First-principles data

crystal; symmetry; case; theory; remark; result
TaTiV2N4; Pmm2; -; MACE-MPA-0 (machine-learned potential); -; lowest optical phonon at the zone centre (negative if imaginary) 130.7 cm⁻¹
Au2Si; Cmcm; -; HSE06; -; calculated band gap 0.00 eV
CrSi2-type tantalum digermanide; -; at 10 GPa; SevenNet-0 (machine-learned potential); -; lowest optical phonon at the zone centre (negative if imaginary) 76.50 cm⁻¹
Cu2NiSiS4; I-42m; -; PBEsol; not the ground state; net magnetic moment 0.11 μB per atom
ordered Ti0.75Hf0.25; Amm2; on the lattice of Ti3Nb; SCAN; -; "density of states within about 0.2 eV of the Fermi level 1.138 states/eV per atom; mean Fermi velocity 2.655 10⁵ m/s"
CaHfF6; Fm-3m; -; DD-r2SCANH; -; calculated band gap 13.70 eV
NbPt2; Immm; -0.8% biaxial strain in the (001) plane; r2SCAN+SOC; -; calculated band gap 0.00 eV
hexagonal Mn3Ge; P63/mmc; -0.75% uniaxial strain along [0001]; HSE06; without LO-TO splitting; highest zone-center phonon frequency 241 cm⁻¹
barium orthostannate; Pbam; -; r2SCAN+D3(BJ); -; "mean electronic relative permittivity 4.035; long-wavelength refractive index (mean over directions) 2.009"
NaLaHf2O6; R3; -; HSE12s; -; lowest optical phonon at the zone centre (negative if imaginary) 82.48 cm⁻¹
Cd3Al2Te6; R3; -; r2SCAN; -; static dielectric constant 9.9
InGa3As2Sb2; R3m; -1.5% biaxial strain in the (11-20) plane; r2SCAN; -; "lattice constant a 4.211 Å; lattice constant c 41.26 Å; density 5.570 g/cm³; mean distance to the nearest neighbour 2.527 Å; shortest distance from As to its first shell of neighbours 2.432 Å; longest distance from As to its first shell of neighbours 2.555 Å"